Calculated properties

## Zr2Cu2GeSiP2 (P-4m2), neutral P-on-Cu antisite (site 2 of 2), 32-atom cell
HSE06 hybrid DFT results
N(E) within ~0.4 eV of E_F: 0.215 states/eV per atom

## In9LaCa2 (No. 123), Sr atom occupying a Ca lattice site (SrCa), site fraction 1/4
OFR2 results
N(E) within ~0.4 eV of E_F: 0.517 states/eV per atom

## Al3MoSc2 (No. 166), Hf atom occupying a Sc lattice site (HfSc), site fraction 1/16
r2SCAN meta-GGA results
N(E) within ~0.4 eV of E_F: 0.665 states/eV per atom

## Rh5Ti4Sc (No. 123), neutral Ti-on-Rh antisite (TiRh) (site 2 of 3), 40-atom host supercell
optB88-vdW results
N(E) within ~0.4 eV of E_F: 1.014 states/eV per atom

## MoP2 (No. 36), Cr atom occupying a Mo lattice site (CrMo), site fraction 1/12
optB86b-vdW results
N(E) within ~0.4 eV of E_F: 0.199 states/eV per atom

## CoTa2 (No. 140), As atom occupying a Co lattice site (AsCo), site fraction 1/8
v2-sregTM results
N(E) within ~0.4 eV of E_F: 0.897 states/eV per atom

## In3Pt2RhLa3 (No. 157), neutral missing In atom (VIn), 27-atom host supercell
HISS results
N(E) within ~0.4 eV of E_F: 0.569 states/eV per atom

## PtTi2 (No. 139), neutral interstitial N (N_{i}), 27-atom host supercell
SOGGA results
N(E) within ~0.4 eV of E_F: 0.788 states/eV per atom

## Co2Ru3Mo2 (No. 156), W atom occupying a Mo lattice site (WMo) (site 2 of 4), W doping level: 8.33%
r2SCAN meta-GGA results
N(E) within ~0.4 eV of E_F: 0.941 states/eV per atom
spin polarization near the Fermi level: -21.39 %
total magnetization of the cell: 20.13 μ_B
max. atomic spin moment m_s: 2.016 μ_B

## L21 AlRu2Nb, Ag atom occupying an Al lattice site (AgAl), site fraction 1/8
HSE06 hybrid DFT results
N(E) within ~0.4 eV of E_F: 0.274 states/eV per atom

## TaV2Mn3 (P4/mmm), neutral Ta-on-V antisite, 24-atom cell
DFT (PBEsol) results
N(E) within ~0.4 eV of E_F: 0.491 states/eV per atom

## ScS (No. 194)
DFT (PBEsol) results
N(E) within ~0.4 eV of E_F: 0.400 states/eV per atom

## MoTi5Si2 (No. 115)
DFT (PBEsol) results
N(E) within ~0.4 eV of E_F: 1.299 states/eV per atom

## NiTiC (No. 189), Si atom occupying a C lattice site (SiC) (next to 3 Ni and 6 Ti), site fraction 1/9
DFT (PBEsol) results
N(E) within ~0.4 eV of E_F: 0.534 states/eV per atom

## ordered Ta2W0.5Mo2.5 (No. 123), neutral missing Mo atom (VMo) (site 1 of 3), 40-atom host supercell
r2SCAN meta-GGA results
N(E) within ~0.4 eV of E_F: 0.640 states/eV per atom

## RuOs3Ta4 (No. 5)
DFT (PBEsol) results
N(E) within ~0.4 eV of E_F: 0.666 states/eV per atom
excess enthalpy over a mechanical mixture of Imma TaRu and Imma TaOs: -4.504 meV atom⁻¹

## Al7AgLa2 (No. 115), Ge atom occupying an Al lattice site (GeAl) (site 2 of 5), site fraction 1/28
HSE06 hybrid DFT results
N(E) within ~0.4 eV of E_F: 0.300 states/eV per atom

## Zn2AgMg5 (No. 140), Cd atom occupying a Zn lattice site (CdZn), Cd doping level: 12.5%
r2SCAN meta-GGA results
N(E) within ~0.4 eV of E_F: 0.306 states/eV per atom

## Ag3Pt (No. 221)
r2SCAN+rVV10 results
N(E) within ~0.4 eV of E_F: 0.297 states/eV per atom

## BiPd7As2 (No. 69), neutral missing Pd atom (VPd) (10-fold site), 30-atom host supercell
DFT-LDA results
N(E) within ~0.4 eV of E_F: 0.481 states/eV per atom

## ZnNi9Fe2 (No. 123)
DFT (PBEsol) results
N(E) within ~0.4 eV of E_F: 0.841 states/eV per atom
spin polarization near the Fermi level: -44.30 %
max. atomic spin moment m_s: 2.780 μ_B

## MgCu2In (P63/mmc), Ni substituting for Cu, 1 in 12
optB88-vdW results
N(E) within ~0.4 eV of E_F: 0.311 states/eV per atom

## MoW2TaS8 (No. 8), Se atom occupying a S lattice site (SeS) (site 1 of 8), site fraction 1/32
r2SCAN+D3(BJ) results
N(E) within ~0.4 eV of E_F: 0.234 states/eV per atom

## Sn3ZrSe8 (No. 10), As atom occupying a Se lattice site (AsSe) (site 1 of 3), site fraction 1/16
rVV10 results
N(E) within ~0.4 eV of E_F: 0.369 states/eV per atom

## NiTi2 (No. 227), Mg atom occupying a Ti lattice site (MgTi) (14-fold site), site fraction 1/16
HSE06 hybrid DFT results
N(E) within ~0.4 eV of E_F: 0.472 states/eV per atom

## Ta2Ti3C4 (No. 12), Nb atom occupying a Ta lattice site (NbTa), site fraction 1/6
HSEsol results
N(E) within ~0.4 eV of E_F: 0.261 states/eV per atom

## TiNb2Ta2C5 (No. 160), neutral missing C atom (VC) (next to 3 Nb and 3 Ti), 40-atom host supercell
HSE06 hybrid DFT results
N(E) within ~0.4 eV of E_F: 0.283 states/eV per atom

## VSi2 (No. 139), Sn atom occupying a Si lattice site (Sn_{Si}), site fraction 1/18
DFT-LDA results
N(E) within ~0.4 eV of E_F: 0.448 states/eV per atom

## CuIrMo6 (No. 200), neutral missing Mo atom (VMo), 32-atom host supercell
DFT (PBEsol) results
N(E) within ~0.4 eV of E_F: 0.945 states/eV per atom

## Ta2CSeTe (No. 156), Si atom occupying a C lattice site (SiC), site fraction 1/7
r2SCAN+D3(BJ) results
N(E) within ~0.4 eV of E_F: 0.243 states/eV per atom

## Sc2S (No. 129), neutral missing Sc atom (VSc) (5-fold site), 24-atom host supercell
TASK results
N(E) within ~0.4 eV of E_F: 0.598 states/eV per atom

## PdPt2Ta (No. 59), Hf atom occupying a Ta lattice site (HfTa), site fraction 1/8
r2SCAN meta-GGA results
N(E) within ~0.4 eV of E_F: 0.435 states/eV per atom